HSE06 hybrid DFT predicts that the (111) face of uranyl hydroxide (UO<sub>2</sub>(OH)<sub>2</sub>) in Cmce (H termination above O, from the bulk band edges) has an E<sub>vac</sub> − E<sub>CBM</sub> of 3.90 eV. HSE06 hybrid DFT predicts that the (001) face of Ba<sub>4</sub>Mg(CN<sub>2</sub>)<sub>4</sub>F<sub>2</sub> in P2<sub>1</sub>/c (N termination above C, BaN (out of BaN<sub>2</sub>) and BaN<sub>2</sub>, from the bulk band edges) has an E<sub>vac</sub> − E<sub>CBM</sub> of 0.38 eV. HSE06 hybrid DFT gives the (110) surface of HgCdS2 in Pna21 (ending in HgS over HgS, from the bulk band edges) an E<sub>vac</sub> − E<sub>CBM</sub> of 4.62 eV. HSE06 hybrid DFT predicts that the (0001) face of molybdenum sulfide selenide (MoSeS) in P-6m2 (Se termination above Mo, from the bulk band edges) has an E<sub>vac</sub> − E<sub>CBM</sub> of 4.53 eV. HSE06 hybrid DFT predicts that the (101) face of Cu<sub>2</sub>BeSiSe<sub>4</sub> in I-42m (a half-occupied layer of Be termination above Se, from the bulk band edges) has an E<sub>vac</sub> − E<sub>CBM</sub> of 4.16 eV. r2SCAN+rVV10 gives the (10-14) surface of MgZnTeSe in R3m (ending in Mg over TeSe, from the bulk band edges) an E<sub>vac</sub> − E<sub>CBM</sub> of 3.33 eV. r2SCAN meta-GGA gives the (110) surface of Ca3Al2P4 in C2/c (ending in Ca over P, from the bulk band edges) an E<sub>vac</sub> − E<sub>CBM</sub> of 2.04 eV. HSE06 hybrid DFT gives the (11-20) face of Zn<sub>3</sub>GaAlSe<sub>6</sub> in R3 (Se (out of Zn<sub>2</sub>Se<sub>3</sub>) termination above Zn, from the bulk band edges) an E<sub>vac</sub> − E<sub>CBM</sub> of 3.76 eV. r2SCAN meta-GGA predicts that the (010) face of Ba<sub>2</sub>Sc<sub>2</sub>O<sub>5</sub> in Pbam (O termination above BaSc, from the bulk band edges) has an E<sub>vac</sub> − E<sub>CBM</sub> of 0.79 eV. r2SCAN meta-GGA predicts that the (101) face of Sr<sub>2</sub>GaNbO<sub>6</sub> in I4/m (a half-occupied layer of Ga termination above O, from the bulk band edges) has an E<sub>vac</sub> − E<sub>CBM</sub> of 1.24 eV. r2SCAN meta-GGA gives the (210) face of alpha-Y<sub>2</sub>TiO<sub>5</sub> (4 O termination above O, from the bulk band edges) an E<sub>vac</sub> − E<sub>CBM</sub> of 2.70 eV. r2SCAN+U gives the (10-10) face of majindeite (Mg<sub>2</sub>Mo<sub>3</sub>O<sub>8</sub>) (2 O termination above Mg<sub>2</sub>O<sub>2</sub>, from the bulk band edges) an E<sub>vac</sub> − E<sub>CBM</sub> of 3.91 eV.